Calculated properties

## HfMgS5Sr2 (space group Cmc2_1)
r2SCAN results
electron effective mass: 0.58 m_e

## Cl6UY (space group R-3)
r²SCAN+U results
electron effective mass: 4.10 m_e

## LaGd3S6 (space group P21/m)
r2SCAN results
electron effective mass: 0.78 m_e

## F6RhTi (space group P-1)
r²SCAN+U results
electron effective mass: 1.70 m_e

## K2S3Sn (space group P-1)
r²SCAN+rVV10 results
electron effective mass: 0.50 m_e

## LiGa(PO4)F (space group P-1)
r2SCAN results
electron effective mass: 0.53 m_e

## Gd3FeGaS7 (space group P63)
r2SCAN results
electron effective mass: 5.50 m_e

## Li6NIBr2 (space group C2/m)
r2SCAN results
electron effective mass: 0.39 m_e

## CrF11Sn2 (space group Iba2)
r²SCAN+U results
electron effective mass: 4.20 m_e

## CuS2SeSrY (space group Cmcm)
r2SCAN results
electron effective mass: 0.71 m_e

## CaNa6O4 (space group P6_3mc)
r2SCAN results
electron effective mass: 0.43 m_e

## PuRbTe2 (space group R-3m)
r²SCAN+rVV10 results
electron effective mass: 9.60 m_e

## BiRbS3Zn (space group P2_1/m)
r²SCAN+rVV10 results
electron effective mass: 0.71 m_e

## BrIMg (space group P2_1/m)
r²SCAN+rVV10 results
electron effective mass: 0.31 m_e

## ordered SrI0.5Br1.5 (space group R-3m)
r²SCAN+rVV10 results
electron effective mass: 0.56 m_e

## Ba2Si5N8 (space group Pmn21)
r2SCAN results
electron effective mass: 1.30 m_e